Task: estimate the r2SCAN+rVV10 result for La6Ru2PtCl3 (C2/m).
Answer: perceptual lightness L* 67, a* coordinate in CIELAB color space 1, yellowness (b*) 0.00 and CIELAB chroma 1

Task: estimate the DFT-r2SCAN result for Cr3W (P4/mmm).
Answer: perceptual lightness L* 81, a* coordinate in CIELAB color space 0.00, yellowness (b*) 0.00 and CIELAB chroma 0.00

Task: estimate the DFT-r2SCAN result for CuPd3Fe2 (P4/mmm).
Answer: perceptual lightness L* 82, a* coordinate in CIELAB color space 1, yellowness (b*) 1 and CIELAB chroma 1

Task: estimate the DFT-r2SCAN result for AuCu4Pd (F-43m).
Answer: perceptual lightness L* 85, a* coordinate in CIELAB color space -5, yellowness (b*) 4 and CIELAB chroma 7

Task: estimate the DFT-r2SCAN result for Zn2Ca3 (Immm).
Answer: perceptual lightness L* 88, a* coordinate in CIELAB color space -1, yellowness (b*) 7 and CIELAB chroma 7

Q: What does DFT-r2SCAN give for Zn6Au4Y (P-6m2)?
A: The perceptual lightness L* is 88, the a* coordinate in CIELAB color space is -1, the yellowness (b*) is 3 and the CIELAB chroma is 3.

Q: What does DFT-r2SCAN give for In5NiMg (P4/mmm)?
A: The perceptual lightness L* is 90, the a* coordinate in CIELAB color space is 0.00, the yellowness (b*) is 1 and the CIELAB chroma is 1.

Q: What does DFT-r2SCAN give for Sc2Cu4Zn3 (C2/m)?
A: The perceptual lightness L* is 78, the a* coordinate in CIELAB color space is 4, the yellowness (b*) is 15 and the CIELAB chroma is 16.

Task: estimate the DFT-r2SCAN result for KYbS2 (R-3m).
Answer: perceptual lightness L* 42, a* coordinate in CIELAB color space 2, yellowness (b*) -10 and CIELAB chroma 11

Task: estimate the DFT-r2SCAN result for In3Pt2Pd7 (Fmmm).
Answer: perceptual lightness L* 82, a* coordinate in CIELAB color space -1, yellowness (b*) 4 and CIELAB chroma 4

Q: What does DFT-r2SCAN give for Pt3Mg2Sc3 (P6_3/mcm)?
A: The perceptual lightness L* is 78, the a* coordinate in CIELAB color space is 4, the yellowness (b*) is 10 and the CIELAB chroma is 11.

Q: What does DFT-r2SCAN give for RuSc2Ge2 (P4/mbm)?
A: The perceptual lightness L* is 73, the a* coordinate in CIELAB color space is 1, the yellowness (b*) is -3 and the CIELAB chroma is 3.

Task: estimate the DFT-r2SCAN result for NiHoC2 (Amm2).
Answer: perceptual lightness L* 69, a* coordinate in CIELAB color space 3, yellowness (b*) 9 and CIELAB chroma 10

Q: What does DFT-r2SCAN give for Sn4PdNi3Sr2 (P-4m2)?
A: The perceptual lightness L* is 77, the a* coordinate in CIELAB color space is 4, the yellowness (b*) is 9 and the CIELAB chroma is 10.

Q: What does DFT-r2SCAN give for CaLa5Au6 (Immm)?
A: The perceptual lightness L* is 84, the a* coordinate in CIELAB color space is -8, the yellowness (b*) is 20 and the CIELAB chroma is 21.

Q: What does DFT-r2SCAN give for InMoRh2 (P4/mmm)?
A: The perceptual lightness L* is 82, the a* coordinate in CIELAB color space is 1, the yellowness (b*) is 6 and the CIELAB chroma is 6.